{"formula": "ZnFe(CO3)2", "sg": "P-1", "case": "at 600 K", "xc": "r2SCAN+U", "percentage ratio of third-order to harmonic forces under classical thermal sampling": 17, "four-phonon percentage of the total scattering rate of heat-carrying phonons": 17, "100 × κ_C/(κ_P + κ_C)": 19}
{"formula": "Ca2Hf3O8", "sg": "C2/m", "case": "temp. 300 K", "xc": "r2SCAN", "κ_L [W/mK]": 7.1, "κ_L (isotopically pure) [W/mK]": 7.2, "lattice thermal conductivity at a grain size of 100 nm [W/mK]": 4.2, "phonon thermal diffusivity D_ph [mm²/s]": 3.1, "isochoric heat capacity Cv [MJ/(m³ K)]": 2.30, "heat-capacity-weighted anharmonic phonon linewidth as a percentage of frequency": 1.8}
{"formula": "Sr3ZnPdO6", "sg": "R-3c", "xc": "r2SCAN", "maximum polar LO phonon wavenumber [1/cm]": 640}
{"formula": "SrB2O4", "sg": "P21/c", "xc": "r2SCAN", "E_hull [meV/atom]": 0.0, "E_coh per atom [eV per atom]": 6.57, "mass per unit volume [g cm⁻³]": 4.08}